DFT (r2SCAN) predicts that NiSi₂ (nickel disilicide) (space group #225) (fluorite-type structure, in tension along [111], other stresses relaxed) has a true tensile stress (at 15% tensile strain) of 19.8 GPa, a true tensile stress (at 17.5% tensile strain) of 20.8 GPa, a true tensile stress (at 20% tensile strain) of 22.4 GPa, a true tensile stress (at 22.5% tensile strain) of 23.8 GPa and a true tensile stress (at 25% tensile strain) of 25.4 GPa.
DFT (r2SCAN) gives Ga₂O₃ (gallium(III) oxide) (space group #12) (β-gallia-type structure, axes b < c < a, β = 104°, in uniaxial strain normal to (010), lateral lattice held) (remark: past the first instability in r2SCAN) a true tensile stress (at 9% tensile strain) of 24.1 GPa, a true tensile stress (at 12% tensile strain) of 29.0 GPa, a true tensile stress (at 15% tensile strain) of 32.2 GPa, a true tensile stress (at 18% tensile strain) of 34.0 GPa, a true tensile stress (at 21% tensile strain) of 34.3 GPa and a true tensile stress (at 24% tensile strain) of 33.7 GPa.
DFT (r2SCAN) predicts that Co (space group Fm-3m) (in tension along [111], other stresses relaxed) has a true tensile stress (at 1% tensile strain) of 4.05 GPa, a true tensile stress (at 2.5% tensile strain) of 9.61 GPa, a true tensile stress (at 5% tensile strain) of 17.5 GPa, a true tensile stress (at 7.5% tensile strain) of 24.2 GPa and a true tensile stress (at 10% tensile strain) of 29.7 GPa.
RPBE gives SrF₂ (strontium fluoride) (space group #225) (fluorite-type structure, in tension along [100], other stresses relaxed) (remark: past the first instability in r2SCAN) a true tensile stress (at 32.5% tensile strain) of 23.6 GPa, a true tensile stress (at 35% tensile strain) of 24.5 GPa, a true tensile stress (at 37.5% tensile strain) of 25.2 GPa, a true tensile stress (at 40% tensile strain) of 25.8 GPa, a true tensile stress (at 42.5% tensile strain) of 26.2 GPa and a true tensile stress (at 45% tensile strain) of 26.4 GPa.